First-principles data

the intermediate in the aqueous oxidation of the Ge-Ge bond of GeH2(OH)-GeH3 (a cluster model of germanium) by H2O2 with HF (3 further explicit waters, etchant at 1 mol/L, its parts already together, multistep oxidation; at this point: adduct) was studied in B3LYP-D4/C-PCM, where its Ge-Ge distance (bond to the leaving group) equals 2.436 Å. the first transition state in the aqueous oxidation of the Ge-Ge bond of Ge(GeH3)2(OH)-GeH3 (a cluster model of germanium) by H2O2 with F⁻ (3 further explicit waters, etchant at 1 mol/L, its parts already together, multistep oxidation; at this point: Ge-O forms and 2 H transfers) was studied in B3LYP-D4/C-PCM, where its Ge-Ge distance (bond to the leaving group) equals 2.437 Å, its magnitude of the imaginary frequency equals 380 cm-1, its Ge-O distance (forming bond) equals 2.646 Å and its angle between the forming bond and the bond to the leaving group equals 77 degrees. Within B3LYP-D4/C-PCM, the intermediate in the aqueous oxidation of the Ge-Ge bond of Ge(OH)2F-GeH3 (a cluster model of germanium) by H2O2 (3 further explicit waters, etchant at 1 mol/L, multistep oxidation; at this point: adduct) is found to have a Ge-Ge distance (bond to the leaving group) of 2.439 Å. the intermediate in the aqueous oxidation of the Ge-Ge bond of Ge(OGeH3)3-GeH3 (a cluster model of germanium under its native oxide) by HO2⁻ (3 further explicit waters, etchant at 1 mol/L, multistep oxidation; at this point: adduct) was studied in B3LYP-D4/C-PCM, where its Ge-Ge distance (bond to the leaving group) equals 2.448 Å.